r2SCAN+rVV10 shifted to the HSE06 gap gives monoclinic C₈H₆FNO in P2₁ a refractive index at 589 nm in a direction 42° from the a axis of 1.56, an index of refraction along b at a wavelength of 589 nm of 1.90 and a RI at 589 nm (37° from the c axis) of 1.92.
r2SCAN+rVV10 gives MgEr₂Se₄ spinel a mean Bader charge on erbium atoms of 1.91 e, a mean Bader charge on magnesium atoms of 1.66 e and a mean Bader charge on selenium atoms of -1.37 e.